DFT results

At the HISS level, Pd3Nb6S16Br2 (space group Cm) (close pair) (remark: doubtful: it includes the strain energy of another functional's geometry) shows a pair interaction energy (negative = attractive) of -0.131 eV.
At the LDA level, Cu10In5B5As2S18 (space group P1) (close pair) (remark: doubtful: it includes the strain energy of another functional's geometry) shows a pair interaction energy (negative = attractive) of -0.228 eV.
According to r²SCAN, Ge2Si13As (space group P1) (close pair) has a pair interaction energy (negative = attractive) of -0.112 eV.
According to r²SCAN, Mg7AuC12 (space group Cm) (far pair) has a pair interaction energy (negative = attractive) of -0.946 eV.
At the LDA level, Li12Cu3Se2Br13 (space group Cm) (far pair) (remark: doubtful: it includes the strain energy of another functional's geometry) shows a pair interaction energy (negative = attractive) of 1.739 eV.
At the HISS level, Mn3Al9Ga (space group C2/m) (middle pair) (remark: doubtful: it includes the strain energy of another functional's geometry) shows a pair interaction energy (negative = attractive) of 0.003 eV.
At the r²SCAN level, Nb2Sn4S6Se5Cl (space group P3m1) (far pair) (remark: doubtful: it includes the strain energy of another functional's geometry) shows a pair interaction energy (negative = attractive) of 0.293 eV.
According to r2SCAN+rVV10, In7FeSe8 (space group P3m1) (close pair) (remark: doubtful: it includes the strain energy of another functional's geometry) has a pair interaction energy (negative = attractive) of 0.062 eV.
At the r²SCAN level, CdPd8Te6 (space group P1) (far pair) (remark: doubtful: the reference from which the result counts may be unsound) shows a pair interaction energy (negative = attractive) of 0.036 eV.
At the SevenNet-l3i5 (machine-learned potential) level, In2CdGa5Se6S2 (space group Cm) (middle pair) (remark: doubtful: it includes the strain energy of another functional's geometry) shows a pair interaction energy (negative = attractive) of 0.220 eV.
According to MACE-MPA-0 (machine-learned potential), Ag9PdCu6 (space group R3m) (middle pair) has a pair interaction energy (negative = attractive) of 0.001 eV.
According to PBEsol, Mn4InCo7Si4 (space group Fd-3m) (far pair) (remark: doubtful) has a pair interaction energy (negative = attractive) of 0.076 eV.
At the AM05 level, Cs4In2SeCl9 (space group Cm) (far pair) (remark: doubtful: it includes the strain energy of another functional's geometry) shows a pair interaction energy (negative = attractive) of -0.252 eV.
At the r²SCAN level, Pt3Pd3S11Cl (space group C2/m) (middle pair) (remark: doubtful: it includes the strain energy of another functional's geometry) shows a pair interaction energy (negative = attractive) of 0.424 eV.
At the HSE06 level, Cu7IrAl8O16 (space group C2/m) (middle pair) (remark: doubtful: it includes the strain energy of another functional's geometry) shows a pair interaction energy (negative = attractive) of -0.638 eV.
According to PET-OMat-S (machine-learned potential), MgAl11N8As4 (space group Cm) (close pair) has a pair interaction energy (negative = attractive) of 0.583 eV.